DFT results

With DD-RSH-CAM, we obtain for W on Si's site in ZrSiO4 (space group I41/amd) a distance from the W atom to its nearest neighbour, O (charge +2) of 1.74 Å, a displacement of the W atom from the lattice site (charge +2) of 0.00 Å, a distance from the W atom to its nearest neighbour, O (charge +1) of 1.79 Å, a displacement of the W atom from the lattice site (charge +1) of 0.00 Å, a distance from the W atom to its nearest neighbour, O (charge 0) of 1.84 Å and a displacement of the W atom from the lattice site (charge 0) of 0.03 Å.